{"formula": "wurtzite ZnO", "case": "Li at an interstitial site adjacent to a N atom occupying an O lattice site (Li_{i}–N_{O}), charge +1, spin 1/2, about Cs symmetry, nucleus: Zn with 3 O at 1.97 to 2.00 Å and 1 N at 1.98 Å, 1.98 Å from the atom with the most spin", "xc": "HSE06", "⁶⁷Zn quadrupolar coupling constant C_Q [MHz]": 10.4, "EFG asymmetry (V_xx − V_yy)/V_zz": 0.08, "site spin magnetisation (Voronoi-cell integration) [electrons]": 0.024, "s-orbital spin population in the atom's PAW sphere [electrons]": -0.002, "site-projected net spin of p character (PAW sphere) [electrons]": 0.004, "d-orbital spin population in the atom's PAW sphere [electrons]": 0.023}